Simulation summary

According to r²SCAN+rVV10, a 4-atom bismuth cluster on the bare (110) surface of rutile TiO₂ (most favorable stacked or standing-up configuration) (remark: depends on the slab's thickness) has a shortest Bi-Bi distance within the cluster of 2.95 Å, a shortest distance to a surface O atom of 3.06 Å, a net Bader charge on the cluster of 0.27 e, a net Hirshfeld spin moment on the cluster of 0.0 μB and an adhesion energy against the free cluster frozen in this shape (positive if bound) of 1.04 eV.